compound; symmetry; system; method; result
intermetallic Mn2Ir3Cu3; P-4m2; P = 15 GPa; DFT-PBEsol; "mean density of states in a window of roughly ±0.2 eV centred on E_F 0.692 states/eV per atom; spin polarization ratio near the Fermi energy 34.99 %; largest local spin magnetic moment μ_spin 2.944 μ_B"
HfMoS2Te2; P3m1; -1.6% isotropic strain within the (0001) plane; rev-vdW-DF2; "mean density of states in a window of roughly ±0.2 eV centred on E_F 0.440 states/eV per atom; energy relative to the unstrained structure 5.570 meV atom⁻¹; mean biaxial stress (tension positive) -2.134 GPa"